Formula	Case	Theory	⟨d(Mg–Si)⟩ (defect Mg, 4 neighbors, 64-site cell, 1 k-point) [Å]
silicon	Mg_Si defect, charge 0, C3v but nearly Td symmetry	PBEsol at r2SCAN's lattice	2.556